Calculated properties

Mn2Pt5Co [P3m1]; SevenNet-l3i5 (machine-learned potential) (remark: without LO-TO splitting); highest Γ-point phonon frequency 263 cm^-1
Cd2HgZn2Se5 [R3m]; SevenNet-l3i5 (machine-learned potential) (remark: without LO-TO splitting); highest Γ-point phonon frequency 203 cm^-1